Task: estimate the r²SCAN result for SrFe2OS2 in Pmmn.
Answer: per-axis rms displacement of Sr atoms from equilibrium at 298 K 0.100 Å, per-axis rms displacement of Fe atoms from equilibrium at 298 K 0.098 Å, per-axis rms displacement of O atoms from equilibrium at 298 K 0.100 Å and per-axis rms displacement of S atoms from equilibrium at 298 K 0.095 Å

Q: What does r²SCAN give for LiGaGeO4 in R-3 (300 K)?
A: The lattice thermal conductivity along the a axis within a single 100 nm grain is 3.4 W m-1 K-1, the κL along b in a single 100 nm grain is 3.4 W m-1 K-1 and the grain-interior phonon thermal conductivity parallel to c at 100 nm grain size is 4.9 W m-1 K-1.

Task: estimate the r²SCAN+rVV10 result for CrSbSe3 in P21/m (at 600 K).
Answer: frequency ω at which the normalized cumulative κL reaches 50% 34 cm^-1 and frequency ω at which the normalized cumulative κL reaches 90% 92 cm^-1

Task: estimate the PBEsol with spin–orbit coupling result for PdBi intermetallic in P63/mmc.
Answer: bulk resistivity at room temperature 15.0 micro-ohm cm

Q: What does r²SCAN give for KMoSbO5 in P21/c (remark: without LO-TO splitting)?
A: The highest optical phonon frequency at Γ is 947 cm^-1.

Q: What does r²SCAN give for cubic SrZrO3 in Pm-3m (remark: has imaginary modes; without LO-TO splitting)?
A: The highest optical phonon frequency at Γ is 565 cm^-1.

Q: What does HSE06 with spin–orbit coupling give for electrons in Cu2CdSiTe2S2 in C2?
A: The peak thermoelectric power factor per relaxation time at 300 K for a thermopower magnitude of 100 μV/K or more is 1.6 ×10¹⁰ W/(m K² s), the peak thermoelectric power factor per relaxation time at 600 K for a thermopower magnitude of 100 μV/K or more is 13 ×10¹⁰ W/(m K² s) and the peak thermoelectric power factor per relaxation time at 900 K for a thermopower magnitude of 100 μV/K or more is 30 ×10¹⁰ W/(m K² s).

Q: What does r²SCAN+rVV10 give for RbLiLa2Se4 (rubidium lithium lanthanum selenide) in Cmcm?
A: The rms displacement of Rb along the a axis at 298 K is 0.131 Å, the rms displacement u_rms of Rb along [010] at T = 298 K is 0.133 Å, the root mean square atomic displacement (Rb, ∥ c, 298 K) is 0.178 Å, the rms displacement of Li along the a axis at 298 K is 0.126 Å, the rms displacement u_rms of Li along [010] at T = 298 K is 0.147 Å and the root mean square atomic displacement (Li, ∥ c, 298 K) is 0.118 Å.

Q: What does r²SCAN with spin–orbit coupling give for holes in KScS2 in R-3m?
A: The Seebeck coefficient α for a doping density of 1e+18/cm³ at 900 K is 693 μV K⁻¹, the Seebeck coefficient α for a doping density of 1e+19/cm³ at 900 K is 495 μV K⁻¹, the Seebeck coefficient α for a doping density of 1e+20/cm³ at 900 K is 300 μV K⁻¹ and the Seebeck coefficient α for a doping density of 1e+21/cm³ at 900 K is 122 μV K⁻¹.

Q: What does r²SCAN+U give for Na3CoO3 (sodium cobalt oxide) in P-1 (300 K)?
A: The frequency ω at which the normalized cumulative κL reaches 50% is 62 cm^-1 and the frequency ω at which the normalized cumulative κL reaches 90% is 197 cm^-1.

Q: What does r²SCAN and r²SCAN+rVV10 give for K3As (potassium arsenide) in P63/mmc?
A: The ion-clamped dielectric constant is 6.22, the vibrational part of the static dielectric constant is 5.60, the refraction index is 2.49, the Δn is 0.189, the electronic zero-frequency reflectivity R(0) is 0.183 and the electronic polarizability is 22.1 Å³ per formula unit.

Q: What does r²SCAN give for BiIrSe in P213?
A: The ion-clamped dielectric constant is 20.9, the vibrational part of the static dielectric constant is 6.55, the refraction index is 4.57, the Δn is 0.000, the electronic zero-frequency reflectivity R(0) is 0.411 and the electronic polarizability is 13.2 Å³ per formula unit.

Q: What does r²SCAN+rVV10 give for ordered Mg0.75Cd0.25Se in P-43m?
A: The hull distance is 19 meV/atom, the cohesive energy is 3.47 eV per atom and the mass per unit volume is 3.91 g/cm³.

Q: What does r²SCAN and r²SCAN+rVV10 give for ordered Ba0.8Ca0.2S in R-3m?
A: The static relative permittivity is 12.5.

Task: estimate the r²SCAN result for Sc6RhTe2 in P-62m (remark: has imaginary modes; without LO-TO splitting).
Answer: highest optical phonon frequency at Γ 258 cm^-1

Q: What does r²SCAN+U and HSE06 give for Zr15VO32 (zirconium vanadium oxide) in P1?
A: The static relative permittivity is 19.9.

Q: What does r²SCAN+rVV10 give for Pd3V2S8 in P-3m1 (at 600 K)?
A: The a-axis lattice thermal conductivity is 1.4 W m-1 K-1, the lattice thermal conductivity κl in the b direction is 1.4 W m-1 K-1 and the lattice thermal conductivity along the c axis is 0.97 W m-1 K-1.

Task: estimate the r²SCAN result for Ca10(PO4)6Te in P-3.
Answer: phonon cutoff frequency 1140 cm^-1, highest LO phonon frequency at Γ 1140 cm^-1, centroid of the phonon DOS 433 cm^-1, Debye temperature from the mean phonon frequency 831 K, largest gap in the vibrational density of states (VDOS) 329 cm^-1 and zero-point vibrational energy 80.6 meV/atom

Task: estimate the r²SCAN result for InGaSiF6 in P3m1.
Answer: largest effective transverse piezoelectric coefficient of a clamped film 0.67 C/m2 and maximum harvesting FOM (e31,f)²/(ε_0ε_r) 2.3 GPa

Task: estimate the r²SCAN+rVV10 result for AsSe2 in C2/m (remark: has imaginary modes; without LO-TO splitting).
Answer: highest optical phonon frequency at Γ 279 cm^-1

Task: estimate the HSE06 with spin–orbit coupling result for holes in Ag2Ga2Te3S in C2.
Answer: Seebeck coefficient α for a doping density of 1e+18/cm³ at 300 K 387 μV K⁻¹, Seebeck coefficient α for a doping density of 1e+19/cm³ at 300 K 208 μV K⁻¹, Seebeck coefficient α for a doping density of 1e+20/cm³ at 300 K 100 μV K⁻¹ and Seebeck coefficient α for a doping density of 1e+21/cm³ at 300 K 46 μV K⁻¹

Q: What does r²SCAN give for Sr4CuZnW2O12 in P4/m?
A: The first-neighbor distance r(W–O) is 1.91 Å, the first-neighbor distance r(Cu–O) is 2.00 Å, the first-neighbor distance r(Zn–O) is 2.03 Å and the first-neighbor distance r(Sr–O) is 2.59 Å.

Task: estimate the PBEsol with spin–orbit coupling result for ScHfN2 in P4/mmm.
Answer: Eliashberg coupling constant λ 0.39, relative contribution of the three lowest phonon branches to λ 31 %, superconducting transition temperature 0.49 K, anisotropic superconducting transition temperature 0.79 K, critical temperature Tc estimated with McMillan's equation 0.60 K and Tc (Allen-Dynes) 0.61 K

Q: What does r²SCAN with spin–orbit coupling give for holes in NaNdS2 (sodium neodymium sulfide) in R-3m?
A: The Seebeck coefficient α for a doping density of 1e+18/cm³ at 900 K is 793 μV K⁻¹, the Seebeck coefficient α for a doping density of 1e+19/cm³ at 900 K is 595 μV K⁻¹, the Seebeck coefficient α for a doping density of 1e+20/cm³ at 900 K is 397 μV K⁻¹ and the Seebeck coefficient α for a doping density of 1e+21/cm³ at 900 K is 209 μV K⁻¹.

Task: estimate the r²SCAN with spin–orbit coupling result for holes in Cd2As3I in C2/c (remark: The undoped crystal's own electrons and holes change the coefficient by 10 μV/K or more up to 10¹⁸ per cm³ at 900 K, and the second set's often at heavier doping and lower temperature too. Those values hang on the gap, and on giving electrons and holes the same relaxation time. r2SCAN usually makes a gap too narrow. HSE06 gives these bands a gap of 1.44 eV).
Answer: Seebeck coefficient α for a doping density of 1e+18/cm³ at 300 K 504 μV K⁻¹, Seebeck coefficient α for a doping density of 1e+19/cm³ at 300 K 310 μV K⁻¹, Seebeck coefficient α for a doping density of 1e+20/cm³ at 300 K 148 μV K⁻¹ and Seebeck coefficient α for a doping density of 1e+21/cm³ at 300 K 79 μV K⁻¹

Q: What does r²SCAN give for Gd3OsO7 (gadolinium osmium oxide) in Amm2 (remark: without LO-TO splitting)?
A: The highest optical phonon frequency at Γ is 842 cm^-1.

Q: What does r²SCAN give for La2O2S in P63/mmc (600 K)?
A: The κL is 4.8 W m-1 K-1, the lattice thermal conductivity κ_pure of isotopically pure material is 4.8 W m-1 K-1, the lattice thermal conductivity at a grain size of 100 nm is 3.4 W m-1 K-1, the lattice contribution to the thermal diffusivity is 2.4 mm²/s, the volumetric heat capacity at constant volume is 2.00 MJ/(m³ K) and the mode-heat-capacity-weighted average anharmonic linewidth as a percentage of frequency is 3.8.

Task: estimate the GGA-PBEsol result for L12 VPt3.
Answer: electronic mean free path λ at T = 300 K weighted by contribution to the current 20 nm and transport spin polarization P (majority minus minority) -28 %

Task: estimate the r²SCAN+rVV10 and r²SCAN result for InAlSb2 in I-42d (remark: signs depend on the cell's orientation).
Answer: piezoelectric coefficient e14 -0.07 C/m2 and piezoelectric coefficient e36 -0.10 C/m2

Task: estimate the r²SCAN result for MgPt5P (magnesium platinum phosphide) in P4/mmm.
Answer: Eliashberg coupling constant λ 0.26, relative contribution of the three lowest phonon branches to λ 28 %, superconducting transition temperature 0.00 K, anisotropic superconducting transition temperature 0.00 K, electronic specific heat coefficient γ including electron-phonon enhancement 8.4 mJ/(K² mol of formula units) and electronic density of states N(EF) for both spin directions 0.40 per eV per atom

Task: estimate the r²SCAN result for Ti2Sn in P63/mmc (at 300 K) (remark: metallic, and in good metals electrons carry most of the heat; the lattice part leaves out scattering by electrons, so may be too high).
Answer: κL 13 W m-1 K-1, lattice thermal conductivity κ_pure of isotopically pure material 13 W m-1 K-1, lattice thermal conductivity at a grain size of 100 nm 8.5 W m-1 K-1, lattice contribution to the thermal diffusivity 5.9 mm²/s, volumetric heat capacity at constant volume 2.12 MJ/(m³ K) and mode-heat-capacity-weighted average anharmonic linewidth as a percentage of frequency 0.82

Q: What does r²SCAN+rVV10 give for TeO2 in Pmc21?
A: The first-neighbor distance r(Te–O) is 1.85 Å.